First-principles data

Compound; Space group; System; Method; Remark; Result
monoclinic HfO2; P2_1/c, monoclinic; substitutional scandium on the hafnium site complexed with substitutional tungsten on the hafnium site (ScHf–WHf), in its lowest form at each charge; HSE06; "the supercell may bias an open shell's anisotropy; not checked against measurements"; "change in formation energy at a hydrostatic volume change of -1.5% (charge 0) -89 meV; change in formation energy at a hydrostatic volume change of +1.5% (charge 0) 92 meV; change in formation energy at -2% biaxial strain in the (001) plane (charge 0) -211 meV; change in formation energy at +2% biaxial strain in the (001) plane (charge 0) 160 meV; change in formation energy at -1% strain under uniaxial stress along [100] (charge 0) -28 meV; change in formation energy at +1% strain under uniaxial stress along [100] (charge 0) 29 meV"
Si; -; substitutional gold complexed with substitutional bismuth (AuSi–BiSi), in its lowest form at each charge; HSE06; -; "change in formation energy at a hydrostatic volume change of -1.5% (charge -1, Fermi level at the valence band top) 172 meV; change in formation energy at a hydrostatic volume change of +1.5% (charge -1, Fermi level at the valence band top) -170 meV; change in formation energy at -2% biaxial strain in the (001) plane in the most favourable orientation (charge -1, Fermi level at the valence band top) 101 meV; change in formation energy at +2% biaxial strain in the (001) plane in the most favourable orientation (charge -1, Fermi level at the valence band top) -560 meV; change in formation energy at -1% strain under uniaxial stress along [110] in the most favourable orientation (charge -1, Fermi level at the valence band top) -58 meV; change in formation energy at +1% strain under uniaxial stress along [110] in the most favourable orientation (charge -1, Fermi level at the valence band top) -155 meV"